Computed values

crystal  space group  system  theory  remark  result
Y2BiO2  I4/mmm  +2.4% equibiaxial strain in (100), other strain components zero  r2SCAN meta-GGA  doubtful  strain-induced change in total energy 10.67 meV/atom
10H-zinc sulfide  -  +1.5% equibiaxial strain in (11-20), other strain components zero  GGA-PBEsol  -  strain-induced change in total energy 4.800 meV/atom; half-trace of the in-plane stress tensor (compression negative) 2.590 GPa
Si  Ia-3  +1.2% uniaxial strain along [111]  r2SCAN meta-GGA  -  strain-induced change in total energy 1.421 meV/atom; σ (uniaxial, tension positive) 2.094 GPa
Zr2SiGeO8  I-4m2  +2% biaxial strain in the (110) plane, other dimensions held  GGA-PBEsol  -  strain-induced change in total energy 13.65 meV/atom; half-trace of the in-plane stress tensor (compression negative) 9.254 GPa
Sn3Pb3S2Se4  C2  biaxial ε_∥ = +0.5%, (010) plane  PET-OMat-S (machine-learned potential)  -  strain-induced change in total energy 0.341 meV/atom; half-trace of the in-plane stress tensor (compression negative) 0.391 GPa
WF3  C2/m  +0.8% biaxial strain in the (001) plane  r2SCAN+rVV10  -  strain-induced change in total energy 1.696 meV/atom; half-trace of the in-plane stress tensor (compression negative) 2.873 GPa
Mg2Zn3Se4Te  R3m  uniaxially strained by -2.4% along [1-100]  r2SCAN meta-GGA  -  strain-induced change in total energy 2.893 meV/atom; σ (uniaxial, tension positive) -1.499 GPa
β-gallium oxide  -  biaxial ε_∥ = -2%, (001) plane  GGA-PBEsol  -  strain-induced change in total energy 8.387 meV/atom; half-trace of the in-plane stress tensor (compression negative) -6.249 GPa
SnGe2Si5  P-42m  -1% uniaxial strain along [001]  GGA-PBEsol  -  strain-induced change in total energy 0.643 meV/atom; σ (uniaxial, tension positive) -0.870 GPa
CdZnTe2  R3m  sheared by +4.5% between the [1-100] and [0001] axes  PET-MAD-S 1.6 (machine-learned potential)  -  strain-induced change in total energy 2.854 meV/atom; shear stress σ_s 0.643 GPa
nitrogen  C2/c  uniaxially strained by -1% along [001]  r2SCAN+D3(BJ)  -  strain-induced change in total energy 0.258 meV/atom; σ (uniaxial, tension positive) -0.115 GPa
Ca4PCl5  C2/m  +2% [100] uniaxial strain, lateral dimensions fixed  r2SCAN meta-GGA  -  strain-induced change in total energy 2.251 meV/atom; σ (uniaxial, tension positive) 1.260 GPa
Cd2Hg2ZnS5  R3m  biaxial ε_∥ = -0.75%, (0001) plane  PET-OMAD-S (machine-learned potential)  -  strain-induced change in total energy 0.788 meV/atom; half-trace of the in-plane stress tensor (compression negative) -0.719 GPa
BeMgZn2S4  P-42m  -1% biaxial strain in the (100) plane  GGA-PBEsol  -  strain-induced change in total energy 1.119 meV/atom; half-trace of the in-plane stress tensor (compression negative) -0.975 GPa
KAlSiO4  I-4  biaxial ε_∥ = +2.4%, (110) plane  MACE-MPA-0 (machine-learned potential)  -  strain-induced change in total energy 5.804 meV/atom; half-trace of the in-plane stress tensor (compression negative) 2.392 GPa
barium nickelate  P63mc  biaxial ε_∥ = -1%, (0001) plane  PET-OMat-S (machine-learned potential)  -  strain-induced change in total energy 1.839 meV/atom; half-trace of the in-plane stress tensor (compression negative) -2.203 GPa